Simulation summary

crystal; symmetry; case; method; remark; result
Co diffusion along the [1-100] symmetric tilt boundary with a (11-24) boundary plane in hcp Ru; -; -; PBEsol; the same calculation in r2SCAN missed its lab check; "Ea along [1-100], with any defect formation energy included 2.58 eV; Ea along [22-4-3], with any defect formation energy included 2.40 eV; minimum activation energy over directions, referenced to bulk diffusion -2.79 eV; ΔQ + E_seg for the direction of lowest activation energy, with ΔQ = Qgb − Q_bulk -3.15 eV"
a free-standing (0001) film of 10 cation layers cut from wurtzite (P63mc) ZnO; -; 2×2 cell, with 1 × (O²⁻ added on the positive face and O²⁻ taken off on the negative face) per 36 Å² cell; r2SCAN+rVV10; "not checked against measurements; the relaxation didn't fully converge"; "relative polar displacement (film center/bulk, along P_bulk) 102 %; magnitude of the cation off-centring relative to the anions, parallel to the surface, at the centre of the film 0.001 angstrom; relative cation–anion displacement at the centre of the film (positive for cations shifted towards the positive surface) 0.636 angstrom"
wurtzite GaN; P63mc; Li on Ga's site next to interstitial Li, charge +1, spin 1, about Cs symmetry, nucleus: Ga with 4 N at 1.91 to 2.00 Å and 1 Li at 2.48 Å, 2.0 Å from the atom with the most spin; DD-PBE0 on HSE06 geometries; -; "CQ(⁶⁹Ga) 26.7 MHz; Voronoi spin population of the atom -0.002 electrons"
amorphous InGaZnO4 of low density (4.75 g/cm³); -; "O atom (bonded to 1 In, 1 Ga and 2 Zn; 2.64 Å from the defect) at an O vacancy holding one H (charge -1; as H on metal; the missing O was bonded to 2 In, 1 Ga and 1 Zn; nearest metals In at 1.7 Å, Ga at 2.0 Å, In at 2.4 Å, Zn at 2.7 Å and Zn at 3.4 Å)"; HSE06 on r2SCAN geometries; "such values missed their lab check; a learned potential made the glass; it may ionize in a larger cell; metals trap two of the electrons, and in HSE06 such forms are almost never as stable as charge +1"; ¹⁷O quadrupole coupling constant (C_Q) -2.89 MHz
β-Si3N4(0001) functionalized with NH2 at 6.0/nm² and NH at 6.0/nm²; -; band of the symmetric C-H stretch of CH3 bonded to C (one mode per cell) at the reacting site after the step N-H* + Si(nPr)(OMe)3 → N-Si(nPr)(OMe)2* + MeOH, lateral cell size 1.5 nm²; PBEsol; "not checked against measurements; the product may have lower forms; rough, from few k-points"; IR intensity per cell summed over both in-plane directions 34 km/mol
tetragonal (P42/nmc) HfO2 with Ho on 12.5% of the cation sites and compensating vacancies on 3.12% of the O sites; -; stress-free, one quasi-random Hf28Ho4O62 cell; HSE06; "not checked against measurements; the tetragonal cell is distorted, and is tetragonal only on average; the cell is held, and may deform if free"; direction-averaged optical permittivity 4.35
Ni1 Si1; #62; freestanding 1.28-nm-thick (100)-oriented thin film, slab of 20 atomic layers cleaved to leave Si 0.87 Å above the underlying Ni plane on each face, upper face carrying an ordered array of 5.4 N adatoms per nm²; PBEsol on rescaled r2SCAN geometries; "not checked against measurements; partly reconstructed from the ideal cut"; adsorption energy per N atom relative to ½ N2 (negative = bound, no ZPE) -0.27 eV
polar orthorhombic (Pca21) HfO2 with Ca on 6.25% of the cation sites and compensating vacancies on 3.12% of the O sites; -; clamped to the polar phase's (111) plane at -2% biaxial strain, in its own lowest orientation, one quasi-random Hf30Ca2O62 cell; PBEsol; not checked against measurements; theoretical energy band gap (counting any defect levels) 3.60 eV